{"formula": "(111)-oriented Al₃Sc–Cl–Al₃Sc sandwich with AuCu3-type leads and 11.5 interlayer atoms per nm²", "case": "from bottom to top, no twist between close-packed directions, aligned leads", "xc": "r2SCAN", "remark": "an idealized interface; a lower structure may exist", "Bader net charge per nm² of interface, Cl [e/nm²]": -8.6}
{"formula": "monoclinic HfO₂", "case": "Hf-site Mo (MoHf), charge -1, spin 3/2, about C1 symmetry, nucleus: Mo with 6 O at 2.02 to 2.24 Å, part of the defect and with the most spin", "xc": "HSE06", "remark": "transition-metal guests' couplings missed their lab check; the orbital term is left out, and may be large", "isotropic ⁹⁵Mo hyperfine coupling a [MHz]": 94.4, "axial ⁹⁵Mo hyperfine coupling b (A∥ = a + 2b) [MHz]": -2.12}
{"formula": "a-Si₃N₄ with 4.3 NH₂/nm² and 4.3 NH/nm²", "case": "reaction N-H* + Ru(EtCp)2 → N-Ru(EtCp)* + EtCpH (Ru(EtCp)2 = bis(ethylcyclopentadienyl)ruthenium) at a full inhibitor layer of 1,2,4-triazole (bound by triazole + NH2* → C2H2N3* + NH3; 3.4 per nm²), less one molecule per cell,, surface cell area 1.16 nm²", "xc": "ωB97M-V//r²SCAN+rVV10", "remark": "not checked against measurements; its edge-sharing tetrahedra may be unusually reactive; one patch of a glass that a learned potential made; the slab has a lower form", "transition-state level, with the zero of energy at the separated reactants [eV]": 2.27, "activation energy from the adsorbed state [eV]": 3.59, "TS energy on the inhibited surface relative to that on the uninhibited surface, each at its best site [eV]": 0.28, "reaction energy before product desorption, relative to the separated reactants [eV]": 1.21, "energy of the separated products relative to the separated reactants [eV]": 1.96}
{"formula": "Ru", "sg": "P6₃/mmc, #194", "case": "unsupported 1.07-nm-thick nanosheet with (0001) faces, made, slab of 5 atomic layers, ordered F adlayer (7.9 atoms/nm²) on the top surface", "xc": "PBEsol on rescaled r²SCAN geometries", "remark": "this method missed its lab check on elements' work functions", "(Φ_top + Φ_bottom)/2 [eV]": 5.68}
{"formula": "gaseous ZnMe2(SMe2)", "case": "name: (dimethyl sulfide)dimethylzinc", "xc": "ωB97X-D3(BJ)", "ZPE [eV]": 4.041}
{"formula": "wurtzite AlN co-doped with Be on 8.33% of cation sites and O on 8.33% of anion sites", "case": "zero stress, single Al₄₄Be₄N₄₄O₄ SQS, homogeneous polarization switching via the nonpolar h-BN-like phase", "xc": "r²SCAN+rVV10", "remark": "this method missed its lab check; real films switch at far lower fields", "intrinsic switching field from the maximum slope of the energy path, forward [MV/cm]": 30.6, "ideal coercive field from the steepest point of the switching energy profile, backward [MV/cm]": 30.2}
{"formula": "gas-phase reaction ZnHI → Zn + HI", "xc": "CCSD(T)//PBE0-D3(BJ)", "remark": "not checked against measurements", "enthalpy of activation at 298 K (one step) [kJ mol⁻¹]": 254.5}
{"formula": "the gas-phase dissociative electron attachment e⁻ + SF4Cl → SF3Cl⁻ + F", "xc": "PBE0-D3(BJ)//ωB97X-D3(BJ)", "remark": "not checked against measurements", "thermodynamic energy threshold E_thr at 0 K [eV]": -0.42}
{"formula": "wurtzite GaN", "case": "As–vacancy defect pair (AsN–VGa), total magnetization (μB): 0 for q = -1, 1 for q = -2", "xc": "HSE06", "remark": "the same atoms are lower as another defect; one charge is never the lowest (negative U); such energies were too low in their lab check", "vertical optical emission energy, conduction band to defect, charge -1 before capture [eV]": 0.06, "vertical electron photoionization energy of the defect in charge state -2 [eV]": 1.29, "classical (Franck-Condon) emission energy for radiative hole capture at charge -2 [eV]": 1.93, "vertical optical transition energy for hole ionization at q = -1 [eV]": 3.15}
{"formula": "gas-phase dissociation Te(OH)(OMe) → Te(OMe) + OH", "xc": "B2GP-PLYP-D3(BJ)//ωB97X-D3(BJ)", "remark": "not checked against measurements", "D_0 [eV]": 2.81}
{"formula": "hydroxyl-covered hexagonal La₂O₃(0001) (OH coverage 10.0 nm⁻²)", "case": "reaction HfCl4 → HfCl3* + Cl*, surface cell area 1.20 nm², p = 10 Pa", "xc": "transition-state theory on rev-vdW-DF2//r²SCAN+rVV10", "remark": "this method missed its lab check on sticking probabilities; other bonds change too; the slab has a lower form; the surface has many forms, and lower ones may exist", "log10(k_−1/s⁻¹) for the reverse step at 250 °C": 3.2}
{"formula": "elementary step WCl₆* + SiCl₃* → WCl₅* + SiCl₄* on Si-terminated tetragonal WSi₂(112)", "xc": "RPBE//rev-vdW-DF2", "remark": "a lower path, on which other bonds change too, may exist; a much lower path may exist; DFT didn't follow the whole path; further bonds break past the saddle", "activation energy Ea (reference: reactants adsorbed separately) [eV]": 3.33}
{"formula": "gaseous RhBr3", "case": "name: rhodium tribromide", "xc": "B2GP-PLYP-D3(BJ)//ωB97X-D3(BJ)", "remark": "not checked against measurements; a ground state's spin is unsure", "AEA [eV]": 3.73}
{"formula": "AlH(N(CH3)2)2 adsorbed on Al-terminated γ-TiAl(110)", "xc": "optB88-vdW//rev-vdW-DF2", "remark": "the same calculation in rev-vdW-DF2 missed its lab check on binding energies", "G_ads (harmonic), 10 Pa, 200 °C [eV]": -1.29, "G_ads (harmonic), 10 Pa, 300 °C [eV]": -0.98, "G_ads (harmonic), 10 Pa, 400 °C [eV]": -0.66}
{"formula": "amorphous multicomponent oxide with In, Ga and Zn cations in a mole ratio of 2:1:1", "case": "H atom (of a hydroxyl; nearest O at 0.986 and 1.89 Å; its O has Ga at 1.98 Å (which has 5 O), In at 2.32 Å (5 O), In at 2.34 Å (5 O)) at interstitial H (charge +1; as a hydroxyl; nearest metals Ga at 2.4 Å, In at 2.7 Å, In at 2.8 Å, Ga at 2.9 Å and Zn at 3.0 Å)", "xc": "r2SCAN", "remark": "such values missed their lab check, which had only other elements; a learned potential made the glass", "²H NMR quadrupolar coupling parameter C_Q [MHz]": 0.233, "EFG asymmetry parameter η": 0.07}
{"formula": "single gas-phase pair of neutral Cl and Os atoms", "case": "energy: CM frame, scattering: classical, potential: repulsive part, state: lowest found", "xc": "scalar-relativistic Hartree-Fock", "remark": "not checked against measurements", "MTCS at 100 eV [Å²]": 4.15, "MTCS at 300 eV [Å²]": 2.60, "MTCS at 1000 eV [Å²]": 1.40, "MTCS at 3000 eV [Å²]": 0.720}
{"formula": "single gas-phase pair of neutral Ca and Te atoms", "case": "ΔE = E_pair − ΣE_atom, lowest electronic state identified", "xc": "scalar-relativistic PBE0", "remark": "not checked against measurements", "energy relative to the separated atoms at R = 0.6 Å [eV]": 1034.4, "energy relative to the separated atoms at R = 0.7 Å [eV]": 614.5, "energy relative to the separated atoms at R = 0.8 Å [eV]": 390.0, "energy relative to the separated atoms at R = 0.9 Å [eV]": 259.2, "energy relative to the separated atoms at R = 1 Å [eV]": 177.2, "energy relative to the separated atoms at R = 1.1 Å [eV]": 122.1}
{"formula": "thermal ALD of Mo on Mo(321) from MoCp(CO)2(NO), then O3, then H2", "case": "doses: 10 Pa for 2 s then 100 Pa for 10 s then 100 Pa for 10 s, with 5 s purges", "xc": "a mean-field microkinetic model on optB88-vdW//rev-vdW-DF2 (worse than guessing on published processes)", "remark": "this model missed its lab check; every site acts as a step edge in the model; the model has no sink for the precursor's carbon, so any that stays limits growth; saturation is unsure, as dense layers rebuild the surface; no growth of Mo, with solid MoO2 favoured; that may be false, as this functional puts deposition too far uphill", "net per-cycle Mo growth at 100 °C [atoms/nm²]": 0.00}
{"formula": "wurtzite OZn", "case": "Zn-site Ni (NiZn), charge +1, spin 3/2, about C3v symmetry, nucleus: Ni with 4 O at 1.86 to 1.87 Å, part of the defect and with the most spin", "xc": "PBEsol on HSE06 geometries", "remark": "not checked against measurements", "nickel-61 quadrupolar coupling constant CQ [MHz]": -0.96}
{"formula": "W(110)/monoclinic HfO₂(010)/W(110) with an excess of 5.6 O atoms nm⁻²", "case": "W atom (bonded to 1 N at 1.97 Å, 1 O at 2.09 Å and 8 W at 2.75 to 3.29 Å; bonded to the added N; in the electrode's outer plane) at interstitial N (1.7 Å into the monoclinic HfO2(010) from the electrode's outer plane) in a stack", "xc": "PBEsol ΔSCF on r²SCAN geometries", "remark": "atoms' shifts narrowly missed their lab check; one small model of the interface; atoms move off their sites", "W 4f7/2 core-level binding energy referenced to EF and calibrated against one experimental peak [eV]": 31.38, "W 4f XPS chemical shift from the mean line of the electrode interior in the defect-free stack [eV]": 0.24, "initial-state part of ΔEB(W 4f) w.r.t. the mean EB of interior electrode sites with the defect absent [eV]": 0.31, "final-state (FS) part of the tungsten 4f photoemission shift from the average line inside the electrode before the defect is introduced [eV]": -0.07}
{"formula": "OH-terminated amorphous Al₂O₃ (7.2 OH nm⁻²)", "case": "reaction O-H* + PH2(tBu) → O-PH(tBu)* + H2 (PH2(tBu) = (tert-butyl)phosphine), surface cell area 1.11 nm²", "xc": "r²SCAN+rVV10", "remark": "this method missed its lab check on barriers; a lower path may exist; one patch of a glass that a learned potential made; the slab has a lower form", "activation energy from the adsorbed state [eV]": 2.54, "transition-state level, with the zero of energy at the separated reactants [eV]": 1.60}
{"formula": "Ag substituting for Sn in free-standing monolayer 1T-SnS₂", "xc": "HSE06", "remark": "such values missed their lab check", "(1-/0) charge transition level above the VBM [eV]": 1.38, "(1-/0) charge transition level below the CBM [eV]": 1.14, "(0/-1) charge transition level relative to the vacuum level [eV]": -6.06, "(2-/1-) charge transition level above the VBM [eV]": 2.61, "(2-/1-) charge transition level below the CBM [eV]": -0.09, "(-1/-2) charge transition level relative to the vacuum level [eV]": -4.83}
{"formula": "InGaZnO₄ in the amorphous state", "case": "O atom (bonded to 1 In and 3 Zn; 3.44 Å from the defect) at an O vacancy (charge 0; the missing O was bonded to 2 Ga and 1 Zn; nearest metals Ga at 1.3 Å, Zn at 1.9 Å, Ga at 2.5 Å, Ga at 3.1 Å and Zn at 3.4 Å)", "xc": "r2SCAN", "remark": "such values missed their lab check; a learned potential made the glass", "electric quadrupole coupling constant C_Q of the O-17 nucleus [MHz]": -2.74, "EFG asymmetry parameter η": 0.52}
{"formula": "gas-phase ClO homolysis to O and Cl", "xc": "r²SCAN-D4//ωB97X-D3(BJ)", "remark": "not checked against measurements", "D_0 [eV]": 2.95}
{"formula": "BPSG (Si₂₈B₆P₄O₇₅ model, Si:B:P = 14:3:2)", "case": "reaction B-O + NH3 → B-NH2 + H-O of one molecule with one B-O bond, single site picked for low TS energy, d(B–O) = 1.37 Å, attacked B coordination 3 O, leaving O coordination 1 B + 1 Si, ∠B–O–Si = 144°", "xc": "r²SCAN+rVV10", "remark": "this method missed its lab check on reaction energies; the glass is a bond-switching model", "ΔGr (T = 25 °C, pi = 1 bar for every gas) [eV]": 0.83, "ΔGr (T = 400 °C, pi = 1 bar for every gas) [eV]": 1.49, "ΔGr (T = 900 °C, pi = 1 bar for every gas) [eV]": 2.32}
{"formula": "W5/Cu(100)", "case": "lowest-lying isomer found, unreacted with the support", "xc": "PBEsol", "remark": "the same calculation in r2SCAN+rVV10 missed its lab check; rests on an intact structure that is metastable against reacting with the surface", "average adatom–adatom binding energy per atom of the cluster, isolated-adatom reference (positive = attractive) [eV]": 2.68, "binding energy of one atom to the rest of the adsorbed cluster, relative to an isolated adatom (positive if bound) [eV]": 2.91, "excess energy per atom relative to the bulk metal [eV]": 2.31, "binding energy per atom relative to free atoms (positive = bound) [eV]": 6.83, "splitting energy into 3-atom + 2-atom adsorbed clusters [eV]": 3.04}
{"formula": "the reactant complex of the gas-phase protolysis Pt(CH3)2(cod) + HCOOH → Pt(HCOO)(CH3)(cod) + CH4", "case": "singlet; cod: 1,5-cyclooctadiene", "xc": "ωB97X-D3(BJ)", "H-C bond distance (bond that forms during the reaction) [Å]": 2.60, "MBO of the H–C bond that forms in the reaction": 0.00}
{"formula": "(001)-stacked superlattice of perovskite-structured SrTiO₃ and BaTiO₃", "case": "3 and 1 cation planes in turn, stress-free, space group Pc, pseudocubic axes a ≤ b", "xc": "LDA", "remark": "the same calculation in PBEsol on the r2SCAN+rVV10 structure missed its lab check; its symmetry isn't settled", "a-axis high-frequency permittivity ε∞": 6.31, "clamped-ion permittivity along the b axis": 6.31, "ε∞ (E ∥ c)": 6.36}
{"formula": "dissociation of SiH₂OCH(CH₂N(CH₃)₂)(CH₃)* into dmap* and SiH₂* on Ni/Si-terminated NiSi(111)", "case": "dmap: 1-dimethylamino-2-propoxide", "xc": "optB88-vdW//rev-vdW-DF2", "remark": "the same calculation in rev-vdW-DF2 missed its lab check", "intrinsic activation energy of the surface step, from the adsorbed reactant [eV]": 0.13}
{"formula": "an isolated pair of neutral Sn and Os atoms", "case": "lowest electronic state found, relative to the separate atoms", "xc": "scalar-relativistic CCSD(T)", "remark": "not checked against measurements; lacks spin-orbit coupling, which matters here", "energy relative to the separated atoms at R = 1.8 Å [eV]": 6.913, "energy relative to the separated atoms at R = 2 Å [eV]": 0.241, "energy relative to the separated atoms at R = 2.2 Å [eV]": -2.259}
{"formula": "HfO₂ (polar orthorhombic Pca2₁) doped with Sr on 9.38% of the cation sublattice and charge-balanced by vacancies on 4.69% of O sites", "case": "zero external stress, random alloy modelled by one Hf₂₉Sr₃O₆₁ SQS", "xc": "r2SCAN", "remark": "not checked against measurements; the polar phase is strongly distorted", "a-axis length [Å]": 5.240, "lattice constant b [Å]": 5.110, "c lattice parameter [Å]": 5.142}
{"formula": "OH-terminated amorphous SiO₂ (4.1 OH nm⁻²)", "case": "reaction O-H* + Ru(EtCp)2 → O-Ru(EtCp)* + EtCpH (Ru(EtCp)2 = bis(ethylcyclopentadienyl)ruthenium) at a full inhibitor layer of tris(dimethylamino)(methyl)silane (bound by SiMe(NMe2)3 + H* → SiC5H15N2* + C2H7N; 1.4 per nm²), less one molecule per cell,, surface cell area 1.45 nm²", "xc": "optB88-vdW//r²SCAN+rVV10", "remark": "not checked against measurements; one patch of a glass that a learned potential made; the slab has a lower form", "transition-state level, with the zero of energy at the separated reactants [eV]": 0.55, "activation energy from the adsorbed state [eV]": 2.00, "reaction energy before product desorption, relative to the separated reactants [eV]": -0.70, "energy of the separated products relative to the separated reactants [eV]": 1.32}